Compound	Symmetry	Method	V_zz(Au) [×10²¹ V/m²]	EFG asymmetry parameter η at the Au site	Unsigned quadrupole coupling constant (QCC) of Au [MHz]	Highest nuclear quadrupole resonance frequency of gold [MHz]
CdAu2O4	I41/a	r2SCAN meta-GGA	10.8	0.89	143	80.6